r2SCAN predicts that Nb₂Rh₂Ta₇ (P-1, no. 2) has a resistivity times mean free path along worst axis of 15.8 ×10⁻¹⁶ Ω m².
r2SCAN predicts that Al₂Co₇Y₃ (R-3m, no. 166) has an electrons per atom (filled shells, Y 4d) of 2.3, a band centre from the Fermi level (filled shells, Y 4d) of -2.31 eV, an electrons per atom (filled shells, Co 3d) of 7.8, a band centre from the Fermi level (filled shells, Co 3d) of -2.23 eV, an electrons per atom (filled shells, Al 3p) of 2.4 and a band centre from the Fermi level (filled shells, Al 3p) of -3.34 eV.
r2SCAN+rVV10 predicts that BiCa₃P (R-3c, no. 167) has an electron density of states mass of 0.15 m_e, an effective density of conduction states at 300 K of 1.5e+18 per cm³, a distance to the next conduction band of 0.07 eV, a hole mass of 0.28 m_e, a hole density of states mass of 0.35 m_e and an effective density of valence states at 300 K of 5.2e+18 per cm³.
r2SCAN predicts that Ge₃PtSr (I4mm, no. 107) has a field gradient Vzz (Sr) of 1.48 ×10²¹ V/m², a field gradient's asymmetry (Sr) of 0.00, a quadrupole coupling size (Sr) of 10.9 MHz and a highest NQR line (Sr) of 1.82 MHz.